Computed values

- ZnInGaO4 [R3m, #160], Fe substitutional on Ga (FeGa), ordered structure, charge state +1, 4 unpaired electrons, phonon-carrier scattering neglected, directionally averaged: r²SCAN + T-matrix and Boltzmann transport (remark: this method missed its lab check on dopants that give free carriers; the defect's scattering is probably a little low; leaves out scattering by the defect's spin or reorientation; the change in the bonds probably reaches beyond the atoms calculated; the real, disordered material conducts heat much less well) lattice thermal conductivity at room temperature for a defect concentration of 1 × 10¹⁷ cm⁻³ 24.8 W/(m·K), κ_lat(300 K) at a defect concentration of 1×10¹⁸ cm⁻³ 24.8 W/(m·K), κL at room temperature with 1 × 10¹⁹ defects/cm³ 24.7 W/(m·K), lattice thermal conductivity at room temperature for a defect concentration of 1 × 10²⁰ cm⁻³ 23.9 W/(m·K), lattice part of the thermal conductivity at room temperature with 1 × 10²¹ defects per cm³ 19.6 W/(m·K)